First-principles data

Compound	Case	Functional	Remark	Initial-state In 1s core-level binding energy shift relative to the In average in the defect-free film [eV]	In 1s binding energy shift in the initial-state approximation, relative to the same atom without the defect [eV]
amorphous form of InGaZnO4	In atom (with a share of the trapped electrons; neighbours O at 2.13, 2.16, 2.16 and 2.37 Å; nearest metal Zn at 2.58 Å; 4.56 Å from the defect) at interstitial H (charge -1; as a hydroxyl; nearest metals Ga at 2.5 Å, Ga at 2.5 Å, Zn at 2.6 Å, Zn at 3.0 Å and In at 3.3 Å)	DFT (r2SCAN)	not checked against measurements; a learned potential made the glass; it may ionize in a larger cell; metals trap two of the electrons, and in HSE06 such forms are almost never as stable as charge +1; includes a lasting rearrangement of the glass; without the cell's charged background, about 0.2 eV higher per unit of positive charge; with the core hole its sign may differ	-0.26	-0.86